First-principles data

Formula	Space group	Case	Method	Remark	Result
ScHf3N5 (scandium hafnium nitride)	R-3m, no. 166	-	DFT-r2SCAN	-	volume 12.7 A^3/atom
Ba4H7 (barium hydride)	P6_3/mmc, no. 194	-	DFT-r2SCAN	-	ΔHf -0.57 eV per atom
Cs-Au-Sn compound Cs3AuSn4	P-4m2, no. 115	(100) surface	DFT-r2SCAN	-	surface energy γ 0.16 J m-2
Ni6GaAs5 (nickel gallium arsenide)	Pmmn, no. 59	-	r2SCAN+rVV10	-	crystal density 7.98 g/cc; cohesive energy Ec 4.31 eV per atom; N(EF) 0.42 per eV per atom
MnTiO4 (manganese titanium oxide)	I4_1md, no. 109	-	SCAN	-	ΔHf -2.71 eV per atom
Sc2ZrO (scandium zirconium oxide)	Cmmm, no. 65	(100) surface	DFT-r2SCAN	-	surface energy γ 1.30 J m-2
Hf4Mo3Mn5	P-6m2	-	DFT-r2SCAN	-	net magnetic moment μ 0.00 μB per atom
Cu2Mn(PO4)2	P-1, no. 2	-	r2SCAN+U	the magnetic order is undecided	maximum atomic magnetic moment μ_max 4.22 μB; spontaneous magnetization 0.00 T; energy of the lowest non-ferromagnetic order relative to the ferromagnetic state -28 meV per magnetic atom